Simulation summary

According to PET-OMat-S (machine-learned potential), intermetallic Sc5Co (space group C2/m) ((001) in-plane biaxial strain of -1%) has a mean atomic volume of 21 Å3/atom.
At the MACE-MPA-0 (machine-learned potential) level, intermetallic Sr2AgHgBi2 (space group P3m1) ((0001) in-plane biaxial strain of -1.5%) shows a mean atomic volume of 32 Å3/atom.
At the HSE12s level, molybdenum cobalt boride (MoCo3B2) (space group P6/mmm) (remark: doubtful: a missing or small moment may come from starting with too little spin, or none) shows a mean atomic volume of 9 Å3/atom.
According to EAM (force field), intermetallic Pt2Al (space group Pnma) (remark: doubtful: it relaxed to a cell whose proportions differ from the given one's by over 8%) has a mean atomic volume of 15 Å3/atom.